Simulation summary

orthorhombic BiMgPb2Sb [No. 36] | GAM (remark: doubtful: it relaxed to a cell whose proportions differ from the given one's by over 8%) | bulk modulus: 19 GPa
orthorhombic InMoO4 [No. 65] | BEEF-vdW | formation energy: -1.8 eV per atom
orthorhombic CdMg3NaP3 [No. 25] | PBEsol | electron effective mass: 0.40 electron masses
rhombohedral C4F6 [No. 166], +1% biaxial strain parallel to (0001) | SevenNet-l3i5+D3(BJ) (machine-learned potential) | energy relative to the unstrained cell: 0.209 meV/atom | mean in-plane stress, positive in tension: 0.249 GPa